With transition-state theory on r²SCAN+rVV10, we obtain for H2O adsorbed on a full inhibitor layer of methanesulfonic acid (bound by MeSO3H + NH2* → CH3SO3* + NH3; 3.4 per nm²) on amorphous Si3N4 surface with 4.3 NH2 nm⁻² and 4.3 NH nm⁻² (supercell area 1.16 nm², p_gas = 10 Pa) (remark: this method missed its lab check on layers' densities and losses; one patch of a glass that a learned potential made; the slab has a lower form) a log10(equilibrium coverage) of the molecularly adsorbed species at 250 °C, as a fraction of sites and with reactions neglected of -6.0.
With transition-state theory on optB88-vdW//r²SCAN+rVV10, we obtain for tetrakis(ethylmethylamido)hafnium adsorbed on a full inhibitor layer of acetic acid (bound by AcOH + OH* → C2H3O2* + H2O; 3.4 per nm²), less one molecule per cell, on OH-terminated amorphous SiO2 (4.1 OH nm⁻²) (supercell area 1.45 nm², p_gas = 10 Pa) (remark: not checked against measurements; one patch of a glass that a learned potential made; the slab has a lower form; with estimated vibrations) a log10(equilibrium coverage) of the molecularly adsorbed species at 250 °C, as a fraction of sites and with reactions neglected of -10.1.
Calculations on tetrakis(dimethylamido)hafnium adsorbed on a full inhibitor layer of ethanethiol (bound by EtSH + OH* → C2H5S* + H2O; 3.3 per nm²) on OH-terminated amorphous HfO2 (6.7 OH nm⁻²) (supercell area 1.19 nm², p_gas = 10 Pa) with transition-state theory on HSE06-D3(BJ)//r²SCAN+rVV10 (remark: not checked against measurements; one patch of a glass that a learned potential made; with estimated vibrations) yield a log10(equilibrium coverage) of the molecularly adsorbed species at 250 °C, as a fraction of sites and with reactions neglected of -13.6.
With transition-state theory on rev-vdW-DF2//r²SCAN+rVV10, we obtain for bis(ethylcyclopentadienyl)ruthenium adsorbed on a full inhibitor layer of N,N-dimethylaniline (bound by PhNMe2 → C8H10N* + ½ H2; 1.9 per nm²) on bare Ru(0001) (1.57 nm² cell, gas at 10 Pa) (remark: not checked against measurements; with estimated vibrations) a log10(equilibrium coverage) of the molecularly adsorbed species at 250 °C, as a fraction of sites and with reactions neglected of -8.1.
With transition-state theory on HSE06-D3(BJ)//r²SCAN+rVV10, we obtain for H2 adsorbed on a full inhibitor layer of (diethylamino)trimethylsilane (bound by SiMe3(NEt2) + H* → SiC3H9* + C4H11N; 2.7 per nm²) on OH-terminated amorphous Al2O3 (7.2 OH nm⁻²) (supercell area 1.11 nm², p_gas = 10 Pa) (remark: r2SCAN+rVV10 missed its lab check on layers' densities and losses; one patch of a glass that a learned potential made; the slab has a lower form) a log10(equilibrium coverage) of the molecularly adsorbed species at 250 °C, as a fraction of sites and with reactions neglected of -7.8.
With transition-state theory on r²SCAN+rVV10, we obtain for HfI4 adsorbed on a full inhibitor layer of acetylacetone (enol) (bound by Hacac → C5H7O2* + ½ H2; 2.7 per nm²) on bare W(110) (1.48 nm² cell, gas at 10 Pa) (remark: not checked against measurements; with estimated vibrations) a log10(equilibrium coverage) of the molecularly adsorbed species at 250 °C, as a fraction of sites and with reactions neglected of -9.4.